Computed values

Formula, Case, Method, Remark, Lower limit of log10 of the uptake rate on Cu(111) over that on HfO2 (150 °C), Lower limit of log10 of the uptake rate on Cu(111) over that on HfO2 (250 °C), Upper limit of log10 of the uptake rate on Cu(111) over that on HfO2 (150 °C), Upper limit of log10 of the uptake rate on Cu(111) over that on HfO2 (250 °C)
bare Cu(111) vs. a-HfO2 (6.7 OH/nm²), "initial uptake of dichlorobis(cyclopentadienyl)hafnium after the inhibitor butanethiol (100 Pa; a layer with a one-molecule gap in each cell wherever it stays), P_prec = 10 Pa", transition-state theory on optB88-vdW//r2SCAN+rVV10 (no better than guessing on published processes), "r2SCAN+rVV10 missed its lab check on sticking probabilities; first steps on ideal surfaces, not a film's selectivity; one patch of a glass that a learned potential made; the limits are for a further step that takes 1 s or no time; this approach missed its lab check on selectivity; uptake on Cu(111) is rough; uptake on HfO2 is rough", -26.7, -24.9, -23.1, -19.7